amorphous Al2O3 with 7.2 OH per 100 Å² of surface, reaction HBpin → B(pin)* + H* (HBpin = pinacolborane), 1.11 nm² periodic slab model by r2SCAN+rVV10 (remark: one patch of a glass that a learned potential made; the product is barely a minimum; the slab has a lower form) -> B-O distance of the bond formed in the reaction, in the product geometry 1.40 angstrom, H-Al distance of the bond formed in the reaction, in the product geometry 1.59 angstrom
RuO2H⁻ formation by electron attachment to gas-phase RuO2H2 with loss of a neutral hydrogen atom by PBE0-D3(BJ)//ωB97X-D3(BJ) (remark: not checked against measurements) -> thermodynamic threshold (T = 0 K) 0.10 eV